Task: estimate the r²SCAN+rVV10 result for CuFe2GeC2O4F12 (#53).
Answer: stabilisation energy of the lowest-energy order found (collinear or non-collinear) with respect to the candidate's own magnetic order 8.8 meV per magnetic atom, energy gain of noncollinear order at fixed geometry 9.7 meV per magnetic atom, noncollinear stabilization energy relative to the most stable collinear configuration 8.8 meV per magnetic atom, energy lowering from the most stable planar or collinear to a non-coplanar spin structure 0.0 meV per magnetic atom and stabilisation of the most favourable collinear or non-collinear magnetic structure with respect to FM 87 meV per magnetic atom

Q: What does DFT (r2SCAN) give for orthorhombic perovskite lanthanum yttrium oxide?
A: The enthalpy of formation is -3.76 eV atom⁻¹.

Q: What does r²SCAN+rVV10 give for CrTe (chromium monotelluride) (#225)?
A: The enthalpy of formation is -0.35 eV atom⁻¹.

Q: What does r²SCAN+rVV10 give for BiScIrO6 (P42nm)?
A: The atomic volume is 12.3 Å³/atom.